Calculated properties

1. Hf2ZrSnTe6S2 (space group P2/m): HSE06 hybrid DFT density of states within about 0.4 eV of the Fermi level 0.165 states/eV per atom
2. Pd₈Co₄Fe (space group C2/m, monoclinic), under 8 GPa: HISS density of states within about 0.4 eV of the Fermi level 0.295 states/eV per atom, spin polarisation near the Fermi level -36.93 %, largest spin moment on one atom 3.481 μB
3. Ga₆Zn₆Cr (space group C2/m, monoclinic): PBEsol+SOC density of states within about 0.4 eV of the Fermi level 0.402 states/eV per atom, largest spin moment on one atom 2.593 μB, largest orbital moment on one atom, in size 0.022 μB
4. Al₆Ir₅ (space group Immm, orthorhombic): TM density of states within about 0.4 eV of the Fermi level 0.260 states/eV per atom
5. SnNb₃S₅Se₃ (space group P3m1, trigonal): rev-vdW-DF2 density of states within about 0.4 eV of the Fermi level 0.512 states/eV per atom
6. Fe8Co3Pt2Ni3 (space group Amm2): DFT (PBEsol) density of states within about 0.4 eV of the Fermi level 1.041 states/eV per atom, spin polarisation near the Fermi level -35.14 %, largest spin moment on one atom 2.672 μB
7. P₉Se₄S₂ (space group P1̄, triclinic): BEEF-vdW density of states within about 0.4 eV of the Fermi level 0.232 states/eV per atom
8. Al₂Co₃Se₆ (space group R3, rhombohedral), parallel spins: v2-sregTM density of states within about 0.4 eV of the Fermi level 0.455 states/eV per atom, spin polarisation near the Fermi level -0.85 %, largest spin moment on one atom 1.799 μB
9. ZnMg₅ (space group Pmma, orthorhombic): HSE06 hybrid DFT density of states within about 0.4 eV of the Fermi level 0.321 states/eV per atom
10. MoPdS4 (space group P21/c): mBEEF density of states within about 0.4 eV of the Fermi level 0.540 states/eV per atom
11. Cd7S5SeTe (space group R3m): HSE06 hybrid DFT density of states within about 0.4 eV of the Fermi level 0.067 states/eV per atom
12. WZr3S4Se2Te2 (space group P3m1): r²SCAN+D3(BJ) density of states within about 0.4 eV of the Fermi level 0.481 states/eV per atom
13. LaRuN2 (space group P3121): OFR2 density of states within about 0.4 eV of the Fermi level 0.619 states/eV per atom
14. Al₇Ni₃Pt₂Co₂ (space group P4/mmm, tetragonal): r2SCAN meta-GGA density of states within about 0.4 eV of the Fermi level 0.433 states/eV per atom, shear modulus (Hill average) 72.57 GPa, Young's modulus (Hill average) 193.2 GPa, elastic constant C11 247.5 GPa, elastic constant C12 150.2 GPa, elastic constant C13 175.3 GPa
15. Ti₂P (space group Pnma, orthorhombic), same cell size and shape as V₂P: DFT (PBEsol) density of states within about 0.4 eV of the Fermi level 0.697 states/eV per atom
16. Sr6AgPt (space group P-3): v2-sregTM density of states within about 0.4 eV of the Fermi level 0.822 states/eV per atom
17. RhCo₂Nb₃ (space group Cm, monoclinic), under 3 GPa: vdW-DF-C09 density of states within about 0.4 eV of the Fermi level 1.068 states/eV per atom
18. GaAl₂Zn₃Pt₆ (space group Cmmm, orthorhombic): HSE12 density of states within about 0.4 eV of the Fermi level 0.186 states/eV per atom
19. MoNbSeTe₃ (space group P6̄m2, hexagonal), -2.25% axial strain in the [11̄00] direction: rev-vdW-DF2 density of states within about 0.4 eV of the Fermi level 0.566 states/eV per atom, energy relative to the unstrained cell 3.752 meV/atom, uniaxial stress, positive in tension -2.037 GPa
20. Ni₁₅Pt (space group P6̄m2, hexagonal): PBEsol+SOC density of states within about 0.4 eV of the Fermi level 1.702 states/eV per atom, largest spin moment on one atom 0.650 μB, largest orbital moment on one atom, in size 0.063 μB
21. Co₆Nb₇ (space group R3̄m, rhombohedral): MS-B86bl density of states within about 0.4 eV of the Fermi level 1.004 states/eV per atom
22. CuNiLaNaAs₂ (space group P6̄m2, hexagonal), +1.6% biaxial strain in (0001), no Poisson relaxation: r²SCAN+SOC density of states within about 0.4 eV of the Fermi level 0.545 states/eV per atom
23. SnPt3Te8 (space group P-3m1), +2% biaxial strain in the (0001) plane, other dimensions held: HSE06+D3(BJ) density of states within about 0.4 eV of the Fermi level 0.284 states/eV per atom
24. GaAl₅Mn₂ (space group Pbam, orthorhombic): HSE06 hybrid DFT (remark: not the ground state) density of states within about 0.4 eV of the Fermi level 0.300 states/eV per atom, largest spin moment on one atom 4.064 μB